Computed values

## zinc-blende gallium arsenide, arsenic–gallium divacancy (V_{As}–V_{Ga}), charge 0, atom: As with 3 Ga at 2.41 to 2.44 Å, 2.2 Å from the defect
PBEsol ΔSCF on r2SCAN geometries results
remark: such values missed their lab check; one k-point can split like atoms by about 0.3 eV
change in arsenic 3d binding energy from its perfect-crystal value: -0.67 eV

## monoclinic ZrO2 (P21/c) alloyed with Lu and Ta at 3.12% and 3.12% of the metal sites, respectively, zero external stress, random alloy modelled by one Zr30LuTaO64 SQS
HSE06 on r2SCAN+rVV10 geometries results
remark: not checked against measurements
energy difference from the polar Pca2_1 phase, E − E(Pca2_1): -60.0 meV per formula unit

## IrAl (Pm-3m), freestanding 4.02-nm-thick (110)-oriented thin film, 19 ML, T = 300 K, I ∥ [001]
RPBE on rescaled r2SCAN geometries results
remark: not checked against measurements
ballistic conductance per unit width: 20.8 G₀/nm
area-specific ballistic conductance G_bal/A: 0.396 ×10¹⁵ S/m²
conductance per unit cross section relative to bulk in the ballistic limit: 1.15
conductivity ratio σ/σ_bulk assuming equal, constant relaxation times: 0.902

## MoCl5 adsorbed on dehydrated a-SiO2 with strained, exposed Si sites and a free OH density of 1.4 nm⁻², 0.69 intact molecules per nm²
RPBE-D3//r2SCAN+rVV10 results
remark: the same calculation in r2SCAN+rVV10 missed its lab check; one small patch, and a learned potential made the glass; the surface is metastable, as it has a lower form; at best metastable, as a reacted form is lower in r2SCAN+rVV10
adsorbate binding energy Eb (more negative = stronger binding): -0.67 eV

## ordered Hf0.5Zr0.5O2 (P-1), lanthanum substitutional on hafnium (La_{Hf}), ordered alloy
r2SCAN with HSE06 band edges + a polaron self-interaction correction results
remark: less sure for a partly filled d or f shell; a charge may not be stable; the host's gap may be too narrow; this method missed its lab check
E(0/-) - E_VBM: 0.96 eV
E_CBM - E(0/-): 4.42 eV

## Ir(111), with a quarter layer of O in fcc hollows (2×2), surface Ir atom (bonded to 9 Ir, and to C of the adsorbate; 1.1 Å below the adsorbate-free surface's top heavy atom; one of 2 alike) beside intact adsorbed MgCp2, coverage 0.98 per nm²
r2SCAN ΔSCF on r2SCAN+rVV10 geometries results
remark: its lab check passed, but had no case like this; partly dissociated, with a bond stretched by over 18%
binding energy Eb of the iridium 4f7/2 level with respect to the Fermi energy after calibration to one experimental line: 60.37 eV
Ir 4f7/2 core-level shift with respect to the substrate line: -0.44 eV
Ir 4f7/2 core-level shift excluding final-state screening, relative to the same line of the substrate: -0.54 eV
Ir 4f7/2 core-level shift from the substrate line (final-state part only): 0.10 eV

## monoclinic HfO2 (P21/c), vacancy of O next to a vacancy of O, charge -3, spin 1/2, on the O site with 4 Hf at a mean 2.20 Å and the O site with 4 Hf at a mean 2.20 Å, about Ci symmetry, nucleus: O with 4 Hf at 2.12 to 2.28 Å, 2.28 Å from the atom with the most spin, mean of 2 alike
r2SCAN on HSE06 geometries results
remark: in a test radical the isotropic part was over 25% off the all-electron value
¹⁷O Fermi contact term: -6.06 MHz
oxygen-17 anisotropic hyperfine constant b, defined by A∥ = a + 2b: -2.08 MHz

## rock salt GaN with Zn on 12.5% of the cation sites and Hf on 12.5% of the cation sites, stress-free, one quasi-random Ga36Zn6Hf6N48 cell
DFT-PBEsol results
remark: not checked against measurements
lattice constant a: 4.287 Å

## (0001) surface of β-Si3N4 bearing 6.0 OH and 6.0 NH per nm², after 4.0 OH per nm² were replaced by Cl, periodic surface cell, 1.50 nm² in area
r2SCAN+rVV10 results
remark: the starting surface has a lower form
broken back-bond count per simulation cell: 0.0

## the coherent interface of Cu(111) with Ru(0001), matched at 1:1 surface cells, rotated by 0°, Ru strained by -6.5% and -6.5%
DFT-PBEsol results
remark: not checked against measurements; an idealized interface; the partner is strained, as a thick film wouldn't be; a lower structure may exist; the partner has distorted
work of cleaving inside the Cu, leaving its interfacial layer attached: 3.13 J/m²

## amorphous GeS2 network, reaction S-S + HF → S-F + H-S of one molecule with one S-S bond, at one 2.05 Å bond picked as typical, with the attacked S bonded to 1 S and 1 Ge, and the leaving S to 2 S at an angle of 107° to the bond
PBE0-D3(BJ) on r2SCAN+rVV10 geometries results
remark: a learned potential made the glass; the highest of 2 saddles; a higher saddle may lie on the way
calculated Γ-point band gap of the cell at the transition state: 3.26 eV

## TiO2 in the rutile structure with Er on 1 of the Ti sites and F on 1 of the O sites in 8 formula units, most stable of the configurations tested, unstressed, monoclinic Cm, axes as in ideal rutile with a ≤ b
DFT-PBEsol results
remark: not checked against measurements; undoped rutile TiO2 comes out much too soft; includes local shifts around the defects
polar displacement parallel to a averaged over titanium sites: 0.007 Å
mean Ti polar displacement along the b axis: 0.007 Å
c component of the average Ti polar displacement: 0.007 Å
P_ion (formal charges): 1.8 μC cm⁻²

## C impurity at the Σ9 (114)[1-10] symmetric tilt grain boundary in face-centered cubic Rh, most energetically favourable site, 1 impurity atom per 1.23 nm²
DFT-r2SCAN results
shortest C-Rh distance from the solute: 1.98 Å
C solute charge from Bader analysis: -0.59 e
Voronoi volume of the C solute: 8.4 Å³

## gallium antimonide-I, interstitial magnesium (Mg_{i})
r2SCAN+rVV10 results
QTAIM charge of the Mg atom with the defect in the +2 charge state: 1.63 e

## gas-phase dissociation Nb(vinyl)Cl4 → Nb(vinyl)Cl3 + Cl
PBE0-D3(BJ)//ωB97X-D3(BJ) results
remark: not checked against measurements
bond dissociation energy at 0 K: 3.11 eV

## a-In-Ga-O (In:Ga = 2:1) containing an O_i defect, O_a–O_b peroxo species when q = 0, r(O_a–Ga) = 1.96, 2.23 Å, r(O_b–Ga) = 1.96 Å, r(O_b–In) = 2.28 Å
DD-PBE0 results
remark: a learned potential made the glass; not checked against measurements, and a related check on crystals missed; a single hole may be bound too weakly; one site in one model
E_CBM - E(0/-): 0.82 eV
E_CBM - E(-/2-): 1.34 eV
E(0/-) - E_VBM: 2.39 eV
E(-/2-) - E_VBM: 1.87 eV